Calculations on NaZnAsO4 in I-4 with GGA-PBEsol yield a bulk modulus of 32 GPa.
Calculations on tetragonal ordered ZnSe0.2Te0.8 in I-4m2 with PET-MAD-S 1.6 (machine-learned potential) yield a bulk modulus of 49 GPa.
With r²SCAN+rVV10, we obtain for orthorhombic Ti2RuCoSi2 (100) in Pmn2_1 (t_film = 7.6 Å) a work function of 4.5 eV.
Calculations on a sheet of monoclinic Cd2SnBr6 in C2/m (1 layer thick) with PET-MAD-S 1.6+D3(BJ) (machine-learned potential) yield a formation energy of -1.1 eV per atom.
With r²SCAN+rVV10, we obtain for tetragonal BaNi2SnSb (100) in P4/nmm (t_film = 9.0 Å) (remark: doubtful) a density of states within about 0.2 eV of the Fermi level of 0.813 states/eV per atom.
With HSE12, we obtain for orthorhombic Mn5Ga6 (001) in Immm (t_film = 5.9 Å) a density of states within about 0.2 eV of the Fermi level of 0.312 states/eV per atom and a largest spin moment on one atom of 4.322 μB.
Calculations on NbAs2 in C2/m with PBEsol+DMFT yield a largest lasting moment of a d shell in the paramagnet of 0.040 μB and a largest instantaneous moment of a d shell of 1.710 μB.
With r²SCAN, we obtain for trigonal WMo2VSe8 in P3m1 a density of states within about 0.4 eV of the Fermi level of 0.110 states/eV per atom, a spin polarisation near the Fermi level of -21.28 % and a largest spin moment on one atom of 1.087 μB.